Computed values

With PBEsol ΔSCF on r2SCAN geometries, we obtain for a complex of a cadmium monovacancy and a bromine atom occupying a tellurium lattice site in zinc-blende cadmium telluride [F-43m, no. 216] (charge -1, atom: Cd with 3 Te at 2.82 Å and 1 Br at 2.84 Å, 2.8 Å from the defect) (remark: such values missed their lab check, which had only other elements) a binding-energy shift of the Cd 3d photoemission peak from its position in the defect-free material of 0.02 eV.

Calculations on an excess Cd atom dissolved in porous OSG (SiCOH) at two methyl groups per three Si (charge +2, Fermi level at mid-gap, mean over cells' lowest sites) with r2SCAN meta-GGA (remark: not checked against measurements; the glass is a bond-switching model) yield a dissolution energy relative to bulk Cd of 3.87 eV and a solution energy with a gas-phase Cd atom as reference of 2.80 eV.

With LAK on r2SCAN geometries, we obtain for a Ga atom (bonded to 5 O; 1.99 Å from the defect) at an O vacancy with one H 3.4 Å away (charge +1; as H on metal; the missing O was bonded to 1 In and 3 Ga; the metals nearest to the vacant site are Ga at 1.8 Å, Ga at 2.0 Å, Ga at 2.2 Å, In at 2.7 Å and Ga at 3.3 Å) in amorphous In-Ga oxide (In:Ga = 1:2) (remark: such values missed their lab check; a learned potential made the glass; the sign means little, as η is near 1) a C_Q(⁷¹Ga) of -25.3 MHz.

With harmonic transition-state theory on optB88-vdW//rev-vdW-DF2, we obtain for the reaction HfCp(NH)Cl3* + H* → HfCp(NH)Cl2* + HCl* on Hf/N-terminated HfN(100) (remark: the same calculation in rev-vdW-DF2 missed its lab check on barriers; only an estimate, as no saddle converged; a reactant or product has no intact minimum) a log10 of the forward rate constant in s⁻¹ at 200 °C, per site at unit coverages of -24.4, a log10 of the forward rate constant in s⁻¹ at 300 °C, per site at unit coverages of -17.7 and a log10 of the forward rate constant in s⁻¹ at 400 °C, per site at unit coverages of -13.0.

Calculations on As on O's site in monoclinic ZrO2 [P21/c] (threefold O site, charge +5, As relaxed off the site, like an interstitial beside a vacancy, no free-carrier scattering, 1e20 defects/cm³) with PBEsol (partly with r2SCAN force constants) + T-matrix and Boltzmann transport (remark: the same calculation in r2SCAN missed its lab check on dopants that give free carriers; the host's anharmonic force constants fit less well than usual) yield a mean rate of pure mass-difference scattering of phonons by defects at 1.5 THz of 0.39 ns⁻¹, a mean rate of pure mass-difference scattering of phonons by defects at 2 THz of 2.4 ns⁻¹, a mean rate of pure mass-difference scattering of phonons by defects at 3 THz of 39 ns⁻¹, a mean rate of pure mass-difference scattering of phonons by defects at 4 THz of 33 ns⁻¹, a mean rate of pure mass-difference scattering of phonons by defects at 6 THz of 40 ns⁻¹ and a mean rate of pure mass-difference scattering of phonons by defects at 8 THz of 27 ns⁻¹.

Calculations on interstitial Cl in HfC [Fm-3m] (another low site, Cl takes a site of C and pushes that atom out, Cl next to 6 Hf and 6 C, host C displaced off the lattice sites, 0.04 Å from the nearest ideal C site) with r2SCAN meta-GGA yield a Cl vibrational energy ħω (lowest of three modes, frozen host lattice) of 40 meV, an intermediate ħω of the three localized Cl modes in a rigid host lattice of 42 meV and a highest of the three localised-mode energies of chlorine (frozen host) of 42 meV.

Calculations on CH3C(O)CHCCH2 on Al/Cu-terminated η2-CuAl(001) (axis setting b < c < a) with detailed balance with unit sticking on optB88-vdW//rev-vdW-DF2 (remark: the same calculation in rev-vdW-DF2 missed its lab check on binding energies) yield a log10 of the desorption rate constant in s⁻¹ at 200 °C of -16.6, a log10 of the desorption rate constant in s⁻¹ at 300 °C of -10.3 and a log10 of the desorption rate constant in s⁻¹ at 400 °C of -6.0.

With RPBE//rev-vdW-DF2, we obtain for the loss of one H atom from adsorbed N2H4 to the Mo(110) surface, leaving NH2NH* and H*, at a C6H6 precoverage of 1.7 per nm² (1.75 nm² cell) a transition-state energy relative to the adsorbed reactant of 0.59 eV and an Ea of the reverse step, with the products adsorbed apart as the reference of 1.71 eV.

Calculations on a cerium atom occupying a zinc lattice site in Zn4SeS3 [P-43m, no. 215] (an ordered alloy) with HSE06 hybrid DFT (remark: this charge state isn't settled) yield a shortest Ce–S separation, defect charge +1 of 2.67 Å and a Ce off-site displacement, q = +1 of 0.24 Å.

Calculations on palladium [Fm-3m, no. 225] (in tension along [100], other stresses relaxed) with r2SCAN meta-GGA (remark: a lower, probably false magnetic state was set aside) yield a dilatation at 1% applied strain in tension of 0.1 %, a dilatation at 2.5% applied strain in tension of 0.4 % and a dilatation at 5% applied strain in tension of 0.8 %.

Calculations on an O atom (neighbours Zn at 1.91 Å (which has 5 O), Zn at 1.96 Å (4 O), In at 2.12 Å (5 O); 2.52 Å from the defect) at interstitial H (charge -1; as H on metal; nearest metals Zn at 1.8 Å, In at 1.9 Å, Zn at 2.3 Å, Zn at 2.9 Å and In at 3.5 Å) in amorphous In-Zn oxide (In:Zn = 2:1) with HSE06 ΔSCF on r2SCAN geometries (remark: not checked against measurements; a learned potential made the glass; usually not the lowest form at this charge; without the cell's charged background, about 0.2 eV higher per unit of positive charge) yield an O 1s core-level binding energy shift relative to the O average in the defect-free film of -0.49 eV.

Calculations on H_i in a-In-Ge-O (In:Ge = 5:1) (Fermi level at the conduction band minimum, against ½H2) with HSE06 (relaxed in HSE06) (remark: a learned potential made the glass; the activation energy is too high, to judge by measurements on In-Ga-Zn oxides) yield a sample-to-sample σ of the lowest-site formation energy plus long-range migration barrier, q = +1 of 0.17 eV.

Calculations on Al on Si's site next to interstitial C in diamond cubic Si [Fd-3m] (net spin 1 μB at charge 0 and 0 μB at charge -1, in a metastable form at charge -1) with DD-r2SCAN (remark: such values missed their lab check) yield a ΔE_rel at q = 0, initial geometry q = -1 of 0.09 eV, a dimensionless Huang–Rhys coupling constant S for the defect relaxing in charge state 0 from its charge -1 geometry of 2.8, an accepting-mode phonon energy ħΩ for charge state 0, along the 0/-1 configuration coordinate of 32 meV, a ΔE_rel at q = -1, initial geometry q = 0 of 0.09 eV, a dimensionless Huang–Rhys coupling constant S for the defect relaxing in charge state -1 from its charge 0 geometry of 2.7 and an accepting-mode phonon energy ħΩ for charge state -1, along the 0/-1 configuration coordinate of 34 meV.

Calculations on vacancy-mediated ruthenium diffusion in AlSc [Pm-3m, no. 221] (starting from Ru on Sc's site and a vacancy of Sc, whose lowest pair has Ru moved to Al's site) with PBEsol on r2SCAN geometries (remark: the same calculation in r2SCAN missed its lab check; the whole cell distorts, so it may depend on the cell's size; may not be converged with the cell's size; an upper bound) yield an activation energy of diffusion at a fixed vacancy concentration of 1.34 eV.

Calculations on CF2CCHC(CF2)OH adsorbed on Al/Cu-terminated θ-CuAl2(101) with rev-vdW-DF2 yield a closest O(ads)–Al(surf) contact of 2.26 Å, a closest C(ads)–Al(surf) contact of 2.03 Å, a closest C(ads)–Cu(surf) contact of 2.36 Å, an O–C bond length in the adsorbate of 1.40 Å, a longest C–C bond in the adsorbed species of 1.49 Å and a d_max(C-F) within the adsorbate of 1.41 Å.

Calculations on [Ag(CH2N5)2]− in water (linear, singlet, ligand bound by 2 ring N; ligand, in any protonation state: 5-aminotetrazolate) with B3LYP-D4/C-PCM with no outer waters yield an Ag–N(ring) distance of 2.084 Å.